Computed values

Q: What does DD-RSH-CAM with spin-orbit coupling give for Mg1 Se3 Zn2 in Cmc21, orthorhombic?
A: The offset of the lowest direct gap above the band gap calculated with DD-RSH-CAM is 0.00 eV.

Task: estimate the DD-RSH-CAM with spin-orbit coupling result for BaGe2 in Pnma.
Answer: offset of the lowest direct gap above the band gap calculated with DD-RSH-CAM 0.12 eV